Computed values

* intermetallic Co5Pt3Pd2 in P4/mmm, no. 123, Fe incorporated on the Co sublattice (next to 4 Co and 8 Pt), x_Fe = 20%: PBEsol density of states within about 0.4 eV of the Fermi level 1.127 states/eV per atom, spin polarisation near the Fermi level -61.24 %, net spin moment of the cell 12.11 μB, largest spin moment on one atom 2.862 μB
* MnIr4 in I4/m, (001) surface, 5.7 Å film: HSEsol (remark: not the ground state) net magnetic moment 0.5 μB per atom
* zirconium gallium tin carbide Zr4GaSnC2 in P-6m2, no. 187, neutral antisite Sn on the Ga sublattice, 32 atoms/cell: PBEsol density of states within about 0.4 eV of the Fermi level 0.321 states/eV per atom
* C2 N5 Nb2 W5 in P-6m2, no. 187: MACE-MPA-0 (machine-learned potential) shear modulus (Hill average) 158.5 GPa, Young's modulus (Hill average) 418.8 GPa, elastic constant C11 635.2 GPa, elastic constant C12 283.7 GPa, elastic constant C13 234.8 GPa, elastic constant C33 742.9 GPa
* yttrium scandium aluminum nitride YSc4AlN6 in C2/m, no. 12: optB88-vdW calculated widest gap near the Fermi level 0.314 eV, calculated gap between filled and empty levels 0.314 eV
* Sc4Ga2AlBN8 in P1: HSE06 (remark: doubtful: it includes the strain energy of another functional's geometry) energy of mixing from Sc2GaAlN4 and Sc2GaBN4 in the Cm structure 59.09 meV/atom
* yttrium platinum antimonide Y2Pt9Sb in P4/mmm, no. 123, Ti incorporated on the Y sublattice, site fraction 1/4: r2SCAN substitution energy 0.7 eV
* Ca2LaIn9 in P4/mmm, Sr substituting for Ca, 1 in 4: PBEsol density of states within about 0.4 eV of the Fermi level 0.504 states/eV per atom
* CaPd3Au2 in P6/mmm, La substituting for Ca, 1 in 6: r2SCAN substitution energy -1.2 eV
* C1 N4 Ti5 in I4/mmm, no. 139: r2SCAN density of states within about 0.4 eV of the Fermi level 0.384 states/eV per atom
* ordered Zn1.5Cd0.5GaNO2 in P1, no. 1: SevenNet-l3i5 (machine-learned potential) bulk modulus 132 GPa
* intermetallic Ca3YIn12 in P4/mmm, no. 123, neutral vacancy on the In sublattice (site 2 of 5), 32 atoms/cell: r2SCAN density of states within about 0.4 eV of the Fermi level 0.441 states/eV per atom
* intermetallic V2Mo in I4/mmm, no. 139: WC (remark: doubtful: it includes the strain energy of another functional's geometry) formation energy -0.1 eV per atom
* (100)-oriented Ac1 B1 Li2 S4 surface in I-42m, no. 121, 12.6 Å thin film: PBEsol calculated smallest direct gap 1.906 eV
* lithium lanthanum bismuth selenide Li2LaBiSe4 in P2/m, no. 10, neutral vacancy on the La sublattice, 32 atoms/cell: AM05 calculated widest gap near the Fermi level 1.411 eV, calculated gap between filled and empty levels 0.000 eV
* orthorhombic CuSe, I incorporated on the Se sublattice (4-fold site), site fraction 1/18: HSE12s density of states within about 0.4 eV of the Fermi level 0.282 states/eV per atom